DFT results

Compound  Space group  Theory  Lowest zone-center optical phonon frequency (negative if imaginary) [cm⁻¹]
Mo3 Ti4  C2/m  SevenNet-l3i5 (machine-learned potential)  108.7
PtPdCdIn  Pmmm  PET-OMAD-S (machine-learned potential)  86.30
Ba1 Ge2 Rh3  P6/mmm  PET-OMAD-S (machine-learned potential)  55.72
Au1 In2 Ni3  P6/mmm  PBEsol  27.01
K1 Rb1 S1 Zn1  F-43m  SevenNet-0 (machine-learned potential)  -55.41
Ir2 Mg1 Pb2  Pmmn  PBEsol  48.73
Ni5 Ru1 Si6  Pmm2  r2SCAN  87.69
Nb5VCoCu  Pmm2  PET-OMat-S (machine-learned potential)  95.39